First-principles data

Compound	Case	Method	Remark	Result
CH2CHCHCH* → CH2CHCCH* + H* on Ru(10-15)	-	harmonic transition-state theory on optB88-vdW//rev-vdW-DF2	the same calculation in rev-vdW-DF2 missed its lab check on barriers	log10(k_f/s⁻¹) at 200 °C 9.5; log10(k_f/s⁻¹) at 300 °C 10.1; log10(k_f/s⁻¹) at 400 °C 10.6; common logarithm of the rate constant of the back reaction in s⁻¹ per site, at 300 °C and unit coverages 5.1
surface reaction Mo(C6H6)(ads) → Mo(ads) + C6H6(ads) on Mo(110) (O precoverage 10.7 nm⁻²)	1.12 nm² cell	harmonic transition-state theory on rev-vdW-DF2	this method missed its lab check on clean surfaces' barriers; the layer has a lower arrangement that the search missed; only an estimate, as no saddle converged	log10(k_f/s⁻¹) at 200 °C -10.0; log10(k_f/s⁻¹) at 300 °C -5.9; log10(k_f/s⁻¹) at 400 °C -3.0